## tetragonal Cu<sub>6</sub>YGe<sub>2</sub> (P4/mmm, #123), partner: sapphire(0001), face: (0 0 1)
r2SCAN+rVV10 results
interfacial adhesion work W<sub>adh</sub> with α-alumina (0001) (DFT, r²SCAN+rVV10): 1.97 J m-2
wetting ratio on sapphire(0001) (r2SCAN+rVV10): 0.62

## orthorhombic SnCu<sub>2</sub>Te<sub>3</sub> (Imm2, #44), partner: sapphire(0001), face: (1 0 1)
r2SCAN+rVV10 results
interfacial adhesion work W<sub>adh</sub> with α-alumina (0001) (DFT, r²SCAN+rVV10): 0.43 J m-2

## monoclinic Hf<sub>4</sub>CN<sub>2</sub> (C2/m, #12)
r2SCAN+rVV10 results
interfacial adhesion work W<sub>adh</sub> with α-alumina (0001) (DFT, r²SCAN+rVV10): 1.66 J m-2
interfacial energy with sapphire(0001) (r2SCAN+rVV10): 2.50 J m-2
wetting ratio on sapphire(0001) (r2SCAN+rVV10): 0.41